Calculated properties

With r2SCAN meta-GGA, we obtain for S at the fcc Cu Σ27(115)[1-10] symmetric tilt grain boundary (Γ = 1/1.00 atoms/nm²) (remark: not checked against measurements; the fracture surfaces are metastable) a free-surface segregation energy, ΔE_seg^FS, relative to substitutional solute in bulk Cu, with the solute where cleavage leaves it (negative = segregation favored) of -1.97 eV.